Calculated properties

* Fe₄Pt₅Ni₄ (I4/m, no. 87), (101)-oriented surface, slab thickness = 6.9 Å: PET-OMat-S (machine-learned potential) γ_surf 2.37 J m-2
* La₂PdNiSb₂ (P-6m2, no. 187), (11-20)-oriented surface, slab thickness = 9.0 Å: PBEsol γ_surf 1.14 J m-2
* RhNi₃Si₂ (Pmc2₁, no. 26), (010)-oriented surface, slab thickness = 20.7 Å: r2SCAN γ_surf 2.25 J m-2
* Hf₃Se₄ (C2/m, no. 12), (110)-oriented surface, slab thickness = 13.7 Å: PET-OMat-S (machine-learned potential) γ_surf 0.69 J m-2